DFT results

| Formula | Space group | Method | Remark | Magnetic moment [μB/atom] |
|---|---|---|---|---|
| MoAl4C3 | P63/mmc | r²SCAN | - | 0.00 |
| Ca3SiSe5 | Pbcm | r²SCAN | - | 0.00 |
| Ca2Y3Co5C5 | P-4 | r²SCAN | - | 0.00 |
| SrHfPtAu2 | Cmcm | r²SCAN | - | 0.00 |
| MgMoCo | P6_3/mmc | r²SCAN | - | 0.00 |
| La3Hf4N3 | P-3 | r²SCAN | the magnetic order is undecided | 0.02 |
| TaMoMn3Si | P6_3mc | r²SCAN | the magnetic order is undecided | 0.00 |
| Ni2CoMoO6 | Pc | r2SCAN+U | - | 0.00 |
| MnGaAlTe4 | Pmn21 | r2SCAN+rVV10 | - | 0.00 |
| Heusler Fe2TiSn | - | r²SCAN | - | 0.00 |
| Ag2IrGa | P4mm | r²SCAN | - | 0.00 |
| MgNiMnO4 | Cmmm | r2SCAN+U | - | 0.00 |